DFT results

We ran r²SCAN+rVV10 on a 2D sheet of 3R-MoSSe (2 layers thick) (remark: doubtful) and found that its conduction band minimum below the vacuum level is 4.99 eV. When tetragonal LiAgCl2(110) surface (P4/mmm, #123) (thickness t = 5.3 Å) is calculated with HSE06@PBE, the conduction band minimum below the vacuum level is 3.29 eV. When Al3InGa2P2Sb4 (C2) is calculated with PBEsol, the ΔHf is -0.19 eV/atom. When Ba3SrS6 (Imm2) is calculated with r2SCAN, the average distance from Sr to its 5 nearest neighbors is 3.075 Å. When a tellurium dopant on an arsenic site (next to 2 Al and 2 Ga) in tetragonal AlGaAs2 (I-4m2, #119) (1/16 substitution) is calculated with PBEsol, the unit-cell parameter a is 8.116 Å, the lattice constant c is 11.37 Å, the doped-site bond distance d_avg, averaged over the 4 nearest neighbours is 2.685 Å and the volume change per atom is 1.795 %. We ran LDA on hexagonal iron selenide(11-20) surface (thickness t = 5.7 Å) and found that its magnetic moment is 0.92 μ_B/atom. Measurements on bulk Te (hexagonal, P3121) find a band gap of 0.33 eV. When trigonal tellurium(0001) surface (P3_121, #152) (thickness t = 6.0 Å) is calculated with HSE06 (remark: doubtful), the calculated lowest direct bandgap is 1.446 eV. We ran PBEsol on tetragonal RhNiAl2(110) surface (P4/mmm, #123) (thickness t = 6.2 Å) and found that its E_surf is 1.88 J/m². When orthorhombic YHO2 (Pmn2_1, #31) is calculated with AM05 (remark: doubtful: it includes the strain energy of another functional's geometry), the ΔHf is -2.62 eV/atom. When monoclinic HfSnS4 (P2/m, #10) is calculated with HSE06, the calculated lowest direct bandgap is 1.547 eV. When a 2D sheet of monoclinic MoReS4 (Pm, #6) (2 layers thick) is calculated with PBE+D3(BJ), the cleavage energy Ecl is 0.59 J/m². When orthorhombic tantalum pentoxide(010) surface (Cmmm, #65) (thickness t = 19.5 Å) is calculated with BLYP, the IP is 5.13 eV. We ran PBEsol on Al4P3As (Cm) and found that its crystal density is 2.723 g/cm³, its mean nearest-neighbour distance is 2.376 Å, its unit-cell parameter a is 12.94 Å, its b is 3.904 Å, its lattice constant c is 6.760 Å and its conventional-cell β is 100.0 °. We ran LDA on tetragonal CaCo2P2(100) surface (I4/mmm, #139) (thickness t = 5.7 Å) (remark: doubtful: it includes the strain energy of another functional's geometry) and found that its E_surf is 1.71 J/m². In the lab, W (bcc, Im-3m) shows a vacancy formation energy of 3.5 eV (monovacancy, positron annihilation). When a neutral W vacancy in W (Im-3m) (32-atom cell, from the pure elements) is calculated with GFN1-xTB (tight binding), the E_form is 1.01 eV. When V substituting for Ti in MnTiO3 (R3c) (1 in 8) is calculated with PBEsol, the unit-cell parameter a is 5.091 Å, the lattice constant c is 13.79 Å, the doped-site bond distance d_avg, averaged over the 6 nearest neighbours is 1.970 Å and the volume change per atom is -0.716 %. When Be2SiGeAs4 (I-4) is calculated with PET-OMat-S (machine-learned potential), the polycrystalline transverse sound velocity is 3.463 km/s and the ΘD (elastic) is 420.8 K. We ran PBE on triclinic Al3InGa2As6 (P1, #1) and found that its V/N is 24.7 Å³/atom. We ran RPBE+D3 on a (100)-oriented film of gallium oxide (film thickness ~12 Å) and found that its calculated lowest direct bandgap is 2.091 eV. When Hg (solid, R-3m) is measured, the work function is 4.43 eV (polycrystal, 173 K). We ran PBE on hexagonal mercury(11-20) surface (P6/mmm, #191) (thickness t = 11.2 Å) and found that its electron work function is 4.05 eV. When monoclinic NiCu5 (C2/m, #12) is calculated with PBEsol, the ΔHf is 0.00 eV/atom. When tetragonal Li4BaN2(110) surface (I4_1/amd, #141) (thickness t = 6.8 Å) is calculated with PBEsol, the IP is 1.94 eV. We ran PBE on a (001) film of LuBi (about 12 Å thick) and found that its N(E) within ~0.2 eV of EF is 0.133 states/eV per atom. When tetragonal LaScGe(100) surface (I4/mmm, #139) (thickness t = 4.3 Å) is calculated with r2SCAN, the N(E) within ~0.2 eV of EF is 1.033 states/eV per atom.